First-principles data

MgYRh2Ga2 in P-3m1 by GGA-PBEsol → frequency of the lowest Γ-point optical mode (negative values denote imaginary frequencies) 103.9 1/cm
AgMoP2S6 in P2/c by r²SCAN+rVV10 → volume 20 A^3/atom
Nb2Rh2TlSb in I-42d by MS2 → calculated direct gap Eg,dir 0.587 eV
Nb2Mn3Co in R-3m by DFT-LDA → DOS near EF (about ±0.2 eV) 1.082 states/eV per atom
In3Ag2Co2Sb3 in P3m1, P = 2 GPa by PET-OMAD-S (machine-learned potential) → volume 20 A^3/atom
ScGa2AlN4 in Pm, at 2 GPa by r²SCAN → longest Ga bond length in the first coordination shell 2.000 Å, relative volume change -1.075 %
V6AgAu in Pm-3 by SG4 → E_f 0.1 eV/atom
Cu2HgGeSe2Te2 in Amm2, uniaxial strain ε = +2.4% along [100] by GAM → strain energy per atom 2.192 meV atom⁻¹, uniaxial stress (+ tensile, − compressive) 1.071 GPa
Cs4RbCuSb2 in R-3m, +2% [1-100] uniaxial strain, lateral dimensions fixed by HSE → me* 0.20 m0
MgZrCd in P4/nmm by HSE → stiffness matrix element C33 73.63 GPa, stiffness matrix element C44 61.10 GPa, polycrystalline P-wave velocity 4.307 km s⁻¹
PdAuAg2In6 in P2, in the unit cell of PdAuAg2Sn6 by GGA-PBEsol → R at 589 nm 83.58 %, real part of the complex refractive index at 589 nm 1.261, Im(ñ) at 589 nm 5.061, real part of the complex refractive index at 193 nm 0.576, Im(ñ) at 193 nm 1.664
Sr3Sc2O7 in I4/mmm by AM05 (remark: doubtful: it includes the strain energy of another functional's geometry) → E_f -2.7 eV/atom
WSnS2Se2 in P-3m1 by optB86b-vdW (remark: doubtful: it includes the strain energy of another functional's geometry) → E_f -0.4 eV/atom
Si5C2Ge3 in R3m by GAM → DOS near EF (about ±0.2 eV) 0.105 states/eV per atom
VTaS4 in P-1 by MACE-MPA-0 (machine-learned potential) → E_f -0.8 eV/atom
LaMnAl6 in P4/mmm, on the lattice of SrMnAl6 by GGA-PBEsol → magnetization M 0.3 μ_B/atom